{"compound": "PbZrO4", "space_group": "I41/a", "method": "r²SCAN", "density [g/cm³]": 8.23, "energy above competing phases [meV/atom]": 46, "cohesive energy [eV/atom]": 5.59}